Computed values

hydroxylated wurtzite ZnO(0001) surface with 5.6 OH per nm² in bridge sites, surface Zn atom (bonded to 3 O, and to O of the adsorbate; 1.2 Å below the adsorbate-free surface's top heavy atom) beside the adsorbed product of the step O-H* + AlMe2(OiPr) → O-AlMe(OiPr)* + CH4, coverage 0.92 per nm² by PBEsol ΔSCF on r²SCAN+rVV10 geometries (remark: its lab check passed, but had no case like this; the slab has an unscreened polarization field; the slab's own field lowers the top's lines by roughly 0.2 eV against the substrate's; its calibration, in a metal, may not carry over; the product may have lower forms) -> BE(Zn 2p3/2) relative to E_vac of the surface prior to adsorption (single-line experimental calibration) 1024.46 eV